Computed values

Q: What does DFT (r2SCAN) give for a neutral Hg vacancy in HgBeS2 [I-42d]?
A: The change in net spin moment caused by a single vacancy is 0.00 Bohr magnetons.

Q: What does DFT (r2SCAN) give for the neutral point defect V_Sr in SrMg2Ag [Cmcm, No. 63]?
A: The change in net spin moment caused by a single vacancy is 0.00 Bohr magnetons.

Task: estimate the r²SCAN+rVV10 result for a neutral Te vacancy in YAg3Te3 [R-3].
Answer: change in net spin moment caused by a single vacancy 0.00 Bohr magnetons

Q: What does DFT (r2SCAN) give for the neutral point defect V_C in Zr4NbC5 [R-3m, No. 166]?
A: The change in net spin moment caused by a single vacancy is 0.00 Bohr magnetons.

Task: estimate the r²SCAN+rVV10 result for a neutral Se vacancy in Tl2HfSe3 [P21/m].
Answer: change in net spin moment caused by a single vacancy 0.00 Bohr magnetons

Task: estimate the DFT (r2SCAN) result for a neutral N vacancy in Zr2TiN2 [C2/m].
Answer: change in net spin moment caused by a single vacancy 0.00 Bohr magnetons

Q: What does r²SCANh give for the neutral point defect V_Te in BiInTe [Pnma, No. 62]?
A: The change in net spin moment caused by a single vacancy is 0.00 Bohr magnetons.

Task: estimate the DFT (r2SCAN) result for a neutral N vacancy in V3N2 [R-3c].
Answer: change in net spin moment caused by a single vacancy 0.00 Bohr magnetons

Q: What does DFT (r2SCAN) give for the neutral point defect V_Y in Gd3YO6 [R-3, No. 148]?
A: The change in net spin moment caused by a single vacancy is 1 Bohr magnetons.

Q: What does r²SCAN+rVV10 give for the neutral point defect V_Hg in HgIn2Te [R-3m, No. 166]?
A: The change in net spin moment caused by a single vacancy is 0.00 Bohr magnetons.

Task: estimate the DFT (r2SCAN) result for the neutral point defect V_S in Er2GeS [R-3m, No. 166] (remark: 4f moments left out).
Answer: change in net spin moment caused by a single vacancy 0.00 Bohr magnetons

Q: What does DFT (r2SCAN) give for a neutral N vacancy in BaMg2N2 [P-3m1]?
A: The change in net spin moment caused by a single vacancy is 0.00 Bohr magnetons.

Task: estimate the DFT (r2SCAN) result for a neutral C vacancy in ZrTa3C4 [Pm-3m].
Answer: change in net spin moment caused by a single vacancy 0.00 Bohr magnetons

Q: What does DFT (r2SCAN) give for the neutral point defect V_S in Sc6SeS5 [C2/m, No. 12]?
A: The change in net spin moment caused by a single vacancy is 0.00 Bohr magnetons.

Q: What does r²SCAN+U give for the neutral point defect Vac_V in V2P3O10 [P2_1/m, No. 11]?
A: The change in net spin moment caused by a single vacancy is 3 Bohr magnetons.

Task: estimate the r²SCAN+rVV10 result for the neutral point defect V_Cu in Cu2CdGeTeSe3 [Cm, No. 8].
Answer: change in net spin moment caused by a single vacancy 0.00 Bohr magnetons

Q: What does DFT (r2SCAN) give for the neutral point defect V_Pt in SrPtSi [P2_13, No. 198]?
A: The change in net spin moment caused by a single vacancy is 0.00 Bohr magnetons.

Task: estimate the DFT (r2SCAN) result for a neutral Se vacancy in BaCu2SnSe4 [Ama2].
Answer: change in net spin moment caused by a single vacancy 0.00 Bohr magnetons

Q: What does r²SCAN+rVV10 give for the neutral point defect V_Se in CsSnTeSe2 [P-1, No. 2]?
A: The change in net spin moment caused by a single vacancy is 0.00 Bohr magnetons.

Q: What does DFT (r2SCAN) give for the neutral point defect V_O in BaMn2Ru4O11 [C2/c, No. 15]?
A: The change in net spin moment caused by a single vacancy is 0.00 Bohr magnetons.

Q: What does DFT (r2SCAN) give for the neutral point defect V_O in Cu2NiO4 [C2/c, No. 15]?
A: The change in net spin moment caused by a single vacancy is 0.00 Bohr magnetons.

Task: estimate the r²SCAN+rVV10 result for the neutral point defect V_Bi in Bi8Te3 [R-3m, No. 166].
Answer: change in net spin moment caused by a single vacancy 0.00 Bohr magnetons

Task: estimate the DFT (r2SCAN) result for a neutral O vacancy in BaSiO3 [P212121].
Answer: change in net spin moment caused by a single vacancy 0.00 Bohr magnetons

Task: estimate the DFT (r2SCAN) result for a neutral Zn vacancy in LuZn3N3 [P63/mmc].
Answer: change in net spin moment caused by a single vacancy 0.00 Bohr magnetons

Q: What does r²SCAN+rVV10 give for the neutral point defect V_Se in TiTeSe [P2_1/m, No. 11]?
A: The change in net spin moment caused by a single vacancy is 0.00 Bohr magnetons.

Q: What does DFT (r2SCAN) give for the neutral point defect V_O in double perovskite Sr2GdRuO6?
A: The change in net spin moment caused by a single vacancy is 1.17 Bohr magnetons.

Task: estimate the DFT (r2SCAN) result for the neutral point defect V_O in CaSnO3 [R-3, No. 148].
Answer: change in net spin moment caused by a single vacancy 0.00 Bohr magnetons

Task: estimate the DFT (r2SCAN) result for the neutral point defect V_O in Li4Cu3Ni3Te2O16 [Cm, No. 8].
Answer: change in net spin moment caused by a single vacancy -0.06 Bohr magnetons

Q: What does r²SCAN+rVV10 give for the neutral point defect V_Hg in ordered Hg0.25Cd0.75Te [P-43m, No. 215]?
A: The change in net spin moment caused by a single vacancy is 0.00 Bohr magnetons.

Task: estimate the DFT (r2SCAN) result for a neutral S vacancy in CdSc2S4 [Fd-3m].
Answer: change in net spin moment caused by a single vacancy 0.00 Bohr magnetons

Task: estimate the DFT (r2SCAN) result for the neutral point defect V_O in CaCu3Ga2Sb2O12 [Pn-3, No. 201].
Answer: change in net spin moment caused by a single vacancy 0.00 Bohr magnetons

Task: estimate the r²SCAN+U result for the neutral point defect V_O in double perovskite Ca2CoTeO6.
Answer: change in net spin moment caused by a single vacancy 0.00 Bohr magnetons